{"formula": "the gas-phase insertion TaH3Cp2 + SiF2 → TaH2(SiHF2)Cp2", "xc": "transition-state theory with Eckart tunneling on PBE0-D3(BJ)//ωB97X-D3(BJ)", "remark": "the same calculation in ωB97M-V missed its lab check on rates; overstated, as the saddle lies below the reactants; may be far slower at low pressure", "log10 of the rate constant in cm³ molecule⁻¹ s⁻¹ (100 °C, high-pressure limit)": -10.8, "log10 of the rate constant in cm³ molecule⁻¹ s⁻¹ (200 °C, high-pressure limit)": -11.7, "log10 of the rate constant in cm³ molecule⁻¹ s⁻¹ (300 °C, high-pressure limit)": -12.3, "log10 of the rate constant in cm³ molecule⁻¹ s⁻¹ (400 °C, high-pressure limit)": -12.7}
{"formula": "the gas-phase oxidative addition Cu(acac) + N2H4 → Cu(acac)(NH2)2", "case": "acac: acetylacetonate", "xc": "transition-state theory with Eckart tunneling on ωB97M-V//ωB97X-D3(BJ)", "remark": "this method missed its lab check on rates; spin-contaminated; may be far slower at low pressure; the pair may be trapped as a complex", "log10 of the rate constant in cm³ molecule⁻¹ s⁻¹ (100 °C, high-pressure limit)": -21.4, "log10 of the rate constant in cm³ molecule⁻¹ s⁻¹ (200 °C, high-pressure limit)": -19.9, "log10 of the rate constant in cm³ molecule⁻¹ s⁻¹ (300 °C, high-pressure limit)": -18.8, "log10 of the rate constant in cm³ molecule⁻¹ s⁻¹ (400 °C, high-pressure limit)": -18.1}